Simulation summary

Calculations on MgScO(BO3) (Pnma) with r²SCAN yield a V/N of 10.2 Å^3/atom.
With r²SCAN, we obtain for the (100) surface of Y2RuIr (Fm-3m) a specific surface energy of 2.06 J/m^2.
Calculations on YSbSe2 (#166) with r²SCAN+rVV10 yield an enthalpy of formation of -1.22 eV atom⁻¹.
Calculations on Ca2Sc2O5 (#55) with r²SCAN yield a magnetic moment of 0.00 Bohr magnetons per atom.
With r²SCAN, we obtain for Co8Ge13Te11 (#1) an enthalpy of formation of -0.11 eV atom⁻¹.
Calculations on the Na8Th3ZrTe12(26-1) surface (#5) (slab: large) with the study of adsorption in HSE06 (starting from r²SCAN's structures) yield a CO adsorption energy (HSE06) of -0.70 eV.
Calculations on the (001) surface of Pt11Ge6 (C222) with r²SCAN yield a specific surface energy of 1.18 J/m^2.
With the study of a defect (r²SCAN, against HSE06's band edges), we obtain for the Na interstitial in MgBeAl2Si2N6 (#8) an energy of formation of the defect with the Fermi energy at the gap centre, in the growth limit that favours it of 4.53 eV and an E_f(Na_i) at EF = E_VBM + Eg/2 with μ_Na at its elemental value of 4.53 eV.
Calculations on Li4Mg3O5 (R-3m) with DD-r²SCANH yield a calculated bandgap of 8.65 eV.
With r²SCAN+rVV10, we obtain for RbInSbTe (#2) an enthalpy of formation of -0.64 eV atom⁻¹.
With r²SCAN+rVV10, we obtain for Zr5Bi3 (P63/mcm) (remark: the magnetic order is undecided) a largest atomic magnetic moment of 0.25 μ_B, a spontaneous magnetization of 0.08 T, a modulus of the electron spin polarization P(EF) of 19 % and a FM stabilisation energy against the most favourable competing order of 4 meV per magnetic atom.
Calculations on thortveitite-type In2Si2O7 with HSE06 yield a calculated bandgap of 4.75 eV.